Simulation summary

When an O atom (neighbours In at 2.04 Å (which has 5 O), In at 2.12 Å (6 O), In at 2.30 Å (6 O), In at 2.42 Å (6 O)) in amorphous In-Zn oxide (In:Zn = 2:1) (defect-free, quenched sample 2, 1 eV broadening, energy scale calibrated to ZnO's measured peak) is calculated with r2SCAN with half a core hole (remark: not checked against measurements; a learned potential made the glass), the maximum cross-section σ<sub>max</sub> of the 1st of 4 O K-edge absorption peaks is 0.88 Mb, the O K-edge absorption cross section at the 2nd of 4 peaks is 0.74 Mb, the O K-edge XANES peak cross-section (peak 3 of 4) is 0.99 Mb and the σ<sub>peak</sub> (O K-edge, peak 4 of 4) is 0.36 Mb. We ran r2SCAN with half a core hole on an O atom (neighbours Ga at 1.87 Å (which has 4 O), Ga at 1.95 Å (6 O), In at 2.07 Å (5 O)) in InGaZnO<sub>4</sub> (amorphous, quench rate = 3 K/ps) (non-defective cell, melt-quench realization 5, spectrum broadened by 1 eV, photon energies calibrated using the experimental ZnO peak) (remark: not checked against measurements; a learned potential made the glass) and found that its maximum cross-section σ<sub>max</sub> of the 1st of 5 O K-edge absorption peaks is 1.05 Mb, its O K-edge absorption cross section at the 2nd of 5 peaks is 1.08 Mb, its O K-edge XANES peak cross-section (peak 3 of 5) is 0.90 Mb, its σ<sub>peak</sub> (O K-edge, peak 4 of 5) is 0.90 Mb and its σ<sub>peak</sub> (O K-edge, peak 5 of 5) is 0.40 Mb.